DFT results

Ti2WC2N [#194] by DFT-r2SCAN -> bulk modulus 318 GPa
Ni3Ir2Zn4GeSb [#65] by DFT-r2SCAN -> bulk modulus 57 GPa